Computed values

amorphous Al₂O₃ surface with an OH density of 7.2 nm⁻², reaction aniline → NHPh* + H* (by N-H scission), 1.11 nm² cell | r2SCAN+rVV10 (remark: one patch of a glass that a learned potential made; other bonds change too; the slab has a lower form) | dTS(H–O) of the bond formed in the reaction 1.12 angstrom | dTS(N–Al) of the bond formed in the reaction 1.97 angstrom | dTS(N–H) of the bond cleaved in the reaction 1.44 angstrom | TS imaginary frequency (lower bound) 598 cm⁻¹
aqueous cleavage of the B-N bond of B(OH)2-NHB(NH2)2 (a cluster model of boron nitride) by F⁻, 3 further explicit waters, etchant at 1 mol/L, associative path | ωB97M-V/C-PCM//B3LYP-D4 (remark: this method missed its lab check) | Gibbs free energy barrier at 25 °C (largest rise from the reactants or any preceding minimum) 78.0 kJ/mol | log10 k (Eyring, per bond, k in s⁻¹, 25 °C, 1 M etchant) -0.9
amorphous In-Ga-Zn oxide (In:Ga:Zn = 1:3:2), Zn atom (bonded to 4 O; 3.51 Å from the defect) at an O vacancy holding one H (charge +1; as H on metal; the missing O was bonded to 3 Ga; nearest metals Ga at 1.7 Å, Ga at 2.0 Å, Ga at 2.2 Å, Ga at 3.5 Å and Ga at 3.5 Å) | r2SCAN meta-GGA (remark: such values missed their lab check; a learned potential made the glass) | ⁶⁷Zn NQCC (C_Q) 25.0 MHz | quadrupole asymmetry parameter η 0.65
AsCl₂ → AsCl + Cl (gas phase) | CCSD(T)//ωB97X-D3(BJ) (remark: not checked against measurements) | BDE at 0 K 3.07 eV
O-site vacancy in amorphous quaternary In–Ga–Zn–O, In:Ga:Zn = 5:1:3, mean over O sites bonded to 4 In | r2SCAN meta-GGA (remark: a learned potential made the glass; not checked against measurements) | relative site energy versus the average O site (q = +2) -0.09 eV
amorphous Si3N4 with 4.3 NH2 and 4.3 NH per nm², reaction N-H* + SiH2(NEt2)2 → N-SiH(NEt2)2* + H2 (SiH2(NEt2)2 = bis(diethylamino)silane), 2.33 nm² cell | HSE06-D3(BJ)//r2SCAN+rVV10 (remark: not checked against measurements; its edge-sharing tetrahedra may be unusually reactive; one patch of a glass that a learned potential made; the slab has a lower form) | reaction energy with the products still adsorbed, referenced to the separated reactants -1.04 eV | energy of the separated products relative to the separated reactants -0.93 eV | E(separated products) − E(separated reactants), with the surface annealed -1.49 eV | energy required to desorb the gaseous product 0.11 eV
O vacancy near the HfO₂/SiO₂/Si₀.₅Ge₀.₅(001) interface (Si₀.₅Ge₀.₅ strained to Si), 0.1 Å into the amorphous SiO2 from interface 1, the upper (001) face of Si0.5Ge0.5 against SiO2, at a site bonded to 2 Si | TASK (remark: one site in one model; not converged with the cell's size; the same calculation in HSE06 missed its lab check) | U_eff (q = -1) -2.08 eV
amorphous oxide with a metal composition of In:Ga:Zn = 2:1:3, O atom (bonded to 2 In, 1 Ga and 1 Zn; 3.63 Å from the defect) at an O vacancy holding one H (charge -1; as H on metal; the missing O was bonded to 2 In and 2 Zn; nearest metals Zn at 1.9 Å, In at 1.9 Å, Zn at 2.3 Å, In at 2.6 Å and Zn at 3.7 Å) | HSE06 on r2SCAN geometries (remark: such values missed their lab check; a learned potential made the glass; it may ionize in a larger cell; metals trap two of the electrons, and in HSE06 such forms are almost never as stable as charge +1; the sign means little, as η is near 1) | NQCC C_Q for ¹⁷O -2.01 MHz
gas-phase ion-pair formation e⁻ + WO2(NMe2)2 → WO2(NMe2)⁻ + NMe2⁺ + e⁻ | PBE0-D3(BJ)//ωB97X-D3(BJ) (remark: not checked against measurements; a ground state's spin is unsure; the ion is taken intact, though it has a lower isomer) | thermochemical threshold at 0 K 10.84 eV
o-hafnium dioxide (space group Pca2₁), Gd_Hf defect | r2SCAN with HSE06 band edges (remark: this method missed its lab check) | maximum stable charge state, q_max 1 e | lowest stable charge state -1 e
CH₃OH adspecies on the Si termination of Mo₃Si(110) | RPBE//rev-vdW-DF2 (remark: the same calculation in rev-vdW-DF2 missed its lab check) | Ead (negative = bound) -0.15 eV | ΔE_form with CH₄, H₂O and H₂ gases as the energy reference 1.14 eV
3C-carborundum, Fᵢ defect, charge +1 | r2SCAN meta-GGA (remark: rough, as an atom is too loosely held to be harmonic) | on-site force constant of F along the softest direction 1.7 eV/Å² | intermediate principal value of the onsite force-constant tensor Φii of the fluorine atom 6.3 eV/Å² | F self-force constant along the stiffest principal axis 42.9 eV/Å²
the gas-phase reaction Ir(MeCp)(C4H6) → Ir(C4H6) + MeCp, C4H6: butadiene | a collision-limit estimate on ωB97M-V//PBE0-D3(BJ) (remark: not checked against measurements) | common logarithm of an upper bound on the high-pressure-limit rate constant in s⁻¹ at 200 °C -36.9 | common logarithm of an upper bound on the high-pressure-limit rate constant in s⁻¹ at 300 °C -26.8 | common logarithm of an upper bound on the high-pressure-limit rate constant in s⁻¹ at 400 °C -19.7
6.25 cat.% La + 6.25 cat.% Ga co-doped tetragonal Hf₀.₅Zr₀.₅O₂ (P42/nmc) with compensating O vacancies on 3.12% of O sites, stress-free, one quasi-random Hf14Zr14La2Ga2O62 cell | r2SCAN+rVV10 (remark: not checked against measurements) | shortest axis of the pseudocubic unit cell 5.094 angstrom | bpc (apc ≤ bpc ≤ cpc) 5.127 angstrom | longest pseudocubic lattice parameter 5.167 angstrom
dissociation of adsorbed cyclo[C(CH₂CH₃)(SiI₃)CHCHCHCH] into adsorbed EtCp and SiI₃ on the Si-terminated (111) surface of NiSi₂ | RPBE//rev-vdW-DF2 (remark: the reactant is unbound in this method, so this means little) | barrier height from the adsorbed reactant to the transition state 0.77 eV
quartz (silicon dioxide) (space group P3₂21), Hᵢ–Hᵢ, in its lowest form at each charge | DD-r2SCAN (remark: not checked against measurements) | lowest principal elastic dipole moment at charge 0 (positive sign: defect expands the lattice) 1.3 eV | second-largest principal component of the elastic dipole tensor for charge state 0 (positive if the defect expands the lattice) 4.3 eV | largest principal value of the elastic dipole tensor in charge state 0 (positive for lattice expansion) 5.2 eV
aqueous-phase oxidation of Si(SiH₃)₂(OH)-SiH₃ (a model cluster for silicon) by HO₂⁻ at the Si-Si bond, 6 further explicit waters, etchant at 1 mol/L, multistep oxidation | B3LYP-D4/C-PCM (remark: this method missed its lab check) | G(top) − G(bottom) at 25 °C for the two points that set the ωB97M-V barrier 52.1 kJ/mol
wurtzite GaN (space group P63mc), W on Ga's site, net spin 1 μB at charge +2 and 2 μB at charge +1 | HSE06 hybrid DFT (remark: such energies were too low in their lab check) | photon energy of vertical emission on electron capture at charge +2, if radiative 0.68 eV | E_opt (vertical), electron photoionization to the conduction band from charge +1 1.94 eV | vertical PL energy, valence band hole captured by the defect at q = +1 1.27 eV | vertical absorption energy for exciting a valence band electron to the defect at charge +2 2.54 eV
H interstitial in amorphous In-Zn-O (In:Zn = 5:1), mean over sites, Fermi level at the conduction band minimum, against ½H2 | HSE06 (relaxed in HSE06) (remark: a learned potential made the glass; not checked against measurements; some of its traps are shallow in r2SCAN, and may ionise in a larger cell) | defect formation energy, q = -1 0.96 eV
gallium(III) arsenide, P_Ga defect, charge +1, spin 1/2, about C3v symmetry | PBEsol on HSE06 geometries | total net spin on arsenic atoms 0.67 electrons | total net spin on gallium atoms 0.22 electrons | total net spin on phosphorus atoms 0.11 electrons
amorphous oxide with a metal composition of In:Ga:Zn = 4:1:1, O atom (bonded to 3 In at 2.04 to 2.17 Å), defect-free, quenched sample 3 | r2SCAN meta-GGA (remark: such values missed their lab check; a learned potential made the glass; the sign means little, as η is near 1) | NQCC C_Q for ¹⁷O -4.14 MHz | quadrupole asymmetry parameter η 0.97
clean Mo(110) surface, reaction [O]* + Mo(CO)6 → [O]Mo(CO)5* + CO at a full inhibitor layer of CF3COOH (bound by CF3COOH → C2OF3* + O* + ½ H2; 3.9 per nm²), less one molecule per cell,, 1.54 nm² cell, gas at 10 Pa | transition-state theory on rev-vdW-DF2//r2SCAN+rVV10 (remark: not checked against measurements; with estimated vibrations) | kB T² d ln k_des/dT for the gaseous product at 250 °C 0.64 eV | log10 of the desorption rate constant of the gaseous product in s⁻¹ at 250 °C 12.8
gas-phase reaction FeBr2 → FeBr + Br | PBE0-D3(BJ) (remark: a ground state's spin is unsure) | bond dissociation enthalpy at 298 K 407.5 kJ/mol | entropy of reaction at 298 K and 1 bar 124 J/(mol K)
gaseous RuI4, name: ruthenium tetraiodide | ωB97X-D3(BJ) | Ru Hirshfeld charge 0.22 e | net charge on each I atom from Hirshfeld population analysis -0.06 e
rutile TiO2, (001) film clamped to the lattice of RuO2, space group P42/mnm, the ideal rutile cell's axes a ≤ b | r2SCAN+rVV10 (remark: this method missed its lab check; r2SCAN+rVV10 missed a lab check of how strain shifts anatase's soft mode; undoped rutile TiO2 comes out much too soft) | soft phonon frequency for polarization along a 146 cm⁻¹ | wavenumber of the soft transverse optical phonon polarised along b 146 cm⁻¹ | wavenumber of the soft transverse optical phonon polarised along c 142 cm⁻¹ | relative contribution of the soft mode to the lattice dielectric constant along a 0.96 | soft-mode fraction of the ionic dielectric tensor component ε_ion,bb 0.96 | relative contribution of the soft mode to the lattice dielectric constant along c 1
the gas-phase reaction RuHF5 → RuF4 + HF | CCSD(T)//PBE0-D3(BJ) (remark: not checked against measurements; a species has a lower, rearranged form) | enthalpy of reaction at 298 K -241.3 kJ/mol
an N dangling bond (backed by two Si) near the interface of Si3N4 on Si(001), 0.1 Å into the amorphous Si3N4 from interface 1, total charge 0, reaction: N-H → bare N + H in a nearby bond | r2SCAN + harmonic transition-state theory (remark: one path at one site in one model; only H's modes are counted; no tunnelling; not checked against measurements) | forward H/D kinetic isotope effect at 125 °C 4.7 | forward H/D kinetic isotope effect at 400 °C 2.6 | kH/kD for the reverse reaction at 125 °C 2.0 | kH/kD for the reverse reaction at 400 °C 1.7
H-transfer step H₂O(ad) + hfac(ad) → OH(ad) + hfacH(ad) on the (0001) facet of Ru, Hhfac: hexafluoroacetylacetone (enol), hfac: hexafluoroacetylacetonate | harmonic transition-state theory on RPBE//rev-vdW-DF2 (remark: a lower minimum lies just before the saddle) | log10(kf/s⁻¹) at 200 °C, per site at unit coverages 9.5 | log10(kf/s⁻¹) at 300 °C, per site at unit coverages 9.8 | log10(kf/s⁻¹) at 400 °C, per site at unit coverages 10.0
elemental silicon, Au_Si defect, charge 0, spin 1/2, about C1 symmetry, nucleus: Si with 3 Si at 2.33 to 2.38 Å and 1 Au at 2.44 Å, 3.97 Å from the atom with the most spin | r2SCAN on HSE06 geometries (remark: not the lowest state that a search found; the ground state is unsure; the isotropic part lacks core polarization) | ²⁹Si Fermi contact term -78.1 MHz | anisotropic HF interaction constant b for ²⁹Si (defined by A∥ = a + 2b) -20.3 MHz
H at the Σ11 (113)[1-10] symmetric tilt grain boundary in fcc Ir, one solute atom per 0.86 nm² | r2SCAN meta-GGA (remark: this method missed its lab check) | impurity segregation energy at the preferred site with respect to an interstitial position in bulk Ir (negative = exothermic) -0.43 eV
the reaction chain-C6* → CCCC* + C2* on Al/Ni-terminated NiAl(110), chain-C6: a chain of bare carbon atoms | r2SCAN+rVV10//rev-vdW-DF2 (remark: the same calculation in rev-vdW-DF2 missed its lab check) | barrier height from the adsorbed reactant to the transition state 1.05 eV
hydroxylated rutile SnO2(110), with 4.7 terminal OH and 4.7 bridging OH per nm², surface O atom (bonded to Sn, and to Hf of the adsorbate; level with the adsorbate-free surface's top heavy atom) beside the adsorbed product of the step O-H* + HfCl4 → O-HfCl3* + HCl, coverage 0.78 per nm² | r2SCAN+rVV10 (remark: the product may have lower forms) | d_O-Sn 1.98 angstrom | surface–adsorbate O–Hf bond length 1.89 angstrom